Computed values

According to r2SCAN+rVV10, Pt3Ge(211) [I4/mcm] on top of BaNb4O6(100) [P4/mmm] has a W_sep of 3.35 J m-2, a closest atomic contact across the interface of 2.51 Å and a contact potential of 1.91 eV.